DFT results

reaction HCOOH* → HCO* + OH* on Rh(211) precovered with 1.7 (MeCp) per nm², surface cell area 1.78 nm²
functional: optB88-vdW//rev-vdW-DF2
remark: the same calculation in rev-vdW-DF2 missed its lab check on clean surfaces' barriers; the layer rearranges into a lower form than its reference; the layer has a lower arrangement that the search missed
E<sub>a</sub> of the reverse step, with the products adsorbed apart as the reference: 1.11 eV

reaction SiH2I2* → SiH2I* + I* on Si-terminated PtSi(011) (axes b < a < c) precovered with 4.4 PF3 per nm², surface cell area 1.58 nm²
functional: rev-vdW-DF2
remark: this method missed its lab check on clean surfaces' barriers; the layer rearranges into a lower form than its reference; an adsorbed state may be short-lived; the surface itself rearranges; the layer rearranges into a higher form than its reference, and a lower one may exist; the layer has a lower arrangement that the search missed; the search may have missed a lower arrangement of the layer
E<sub>a</sub> of the reverse step, with the products adsorbed apart as the reference: 1.21 eV

SiH<sub>3</sub>CH<sub>3</sub>* dissociation to SiH<sub>2</sub>CH<sub>3</sub>* + H* on the (10-12) face of Si-terminated TaSi<sub>2</sub> carrying 7.9 CH<sub>3</sub> per nm², surface cell area 1.53 nm²
functional: RPBE//rev-vdW-DF2
remark: the surface itself rearranges; the layer rearranges into a higher form than its reference, and a lower one may exist; an adsorbed state may be short-lived; the layer has a lower arrangement that the search missed; counts from the reactant's rearranged layer; the top may be too high, as its layer is in a higher form than the reactant's; only an estimate, as no saddle converged
E<sub>a</sub> of the reverse step, with the products adsorbed apart as the reference: 0.47 eV

*MoO<sub>2</sub> → *MoO + *O on Mo(110) predosed with carbon to 7.1 atoms nm⁻², surface cell area 1.12 nm²
functional: rev-vdW-DF2
remark: this method missed its lab check on clean surfaces' barriers; the surface itself rearranges; the layer rearranges into a higher form than its reference, and a lower one may exist; the layer rearranges into a lower form than its reference; the layer has a lower arrangement that the search missed; the search may have missed a lower arrangement of the layer; may include a further rebuilding of the surface
E<sub>a</sub> of the reverse step, with the products adsorbed apart as the reference: 2.25 eV

elementary step SiH<sub>3</sub>CH<sub>3</sub>* → SiH<sub>2</sub>CH<sub>3</sub>* + H* on the Si termination of Mo<sub>3</sub>Si(110) at 5.9 nm⁻² I precoverage, surface cell area 1.35 nm²
functional: RPBE//rev-vdW-DF2
remark: the layer rearranges into a higher form than its reference, and a lower one may exist; getting through the layer probably has a higher barrier
E<sub>a</sub> of the reverse step, with the products adsorbed apart as the reference: 0.20 eV
transition-state energy referenced to the vapour-phase reactant: 1.27 eV

SiHCl<sub>3</sub>* dissociation to SiHCl<sub>2</sub>* + Cl* on the (10-12) face of Si-terminated NbSi<sub>2</sub> carrying 3.9 N(CH<sub>3</sub>)<sub>2</sub> per nm², surface cell area 1.53 nm²
functional: rev-vdW-DF2
remark: this method missed its lab check on clean surfaces' barriers; the surface itself rearranges; the layer rearranges into a higher form than its reference, and a lower one may exist; the barrier may be too low, as DFT didn't follow the whole path
E<sub>a</sub> of the reverse step, with the products adsorbed apart as the reference: 1.54 eV

reaction SiHCl<sub>3</sub>* → SiHCl<sub>2</sub>* + Cl* on Ru/Si-terminated CsCl-type RuSi(110) with 16.5 Ru per nm² preadsorbed, surface cell area 0.97 nm²
functional: RPBE//rev-vdW-DF2
remark: the surface itself rearranges; the program warned about an electronic state; an adsorbed state may be short-lived; the saddle is mainly another motion than the bond's breaking; further bonds break past the saddle
E<sub>a</sub> of the reverse step, with the products adsorbed apart as the reference: 2.41 eV

elementary step SiH<sub>3</sub>CH<sub>3</sub>* → SiH<sub>2</sub>CH<sub>3</sub>* + H* on the Si termination of CoSi<sub>2</sub>(111) at 5.4 nm⁻² Co precoverage, surface cell area 1.12 nm²
functional: r2SCAN+rVV10//rev-vdW-DF2
remark: the same calculation in rev-vdW-DF2 missed its lab check on clean surfaces' barriers; may include the slab's own magnetism; the saddle has no imaginary mode on a rigid slab; the top lies below the separated reactants or products
E<sub>a</sub> of the reverse step, with the products adsorbed apart as the reference: 1.07 eV